DFT results

exchange reaction ScCl3(g) + In(CH3)3(g) → Sc(CH3)Cl2(g) + In(CH3)2Cl(g) | ωB97X-D3(BJ) | newly formed In–Cl bond distance in product 2 2.36 Å | Mayer bond order of the new In-Cl bond in the second product 0.92 | Hirshfeld atomic charge of In in the second reaction product 0.62 e
intermediate species in the vapor-phase ligand exchange of WO2Cl2 with In(CH3)3 producing WO2(CH3)Cl and In(CH3)2Cl, singlet, whose only reacting bonds are the old W-Cl and the new W-C | ωB97X-D3(BJ) | separation of the indium and chlorine atoms between which the reaction forms a bond 3.72 Å | indium-chlorine bond order from Mayer analysis for the bond that the reaction forms 0.00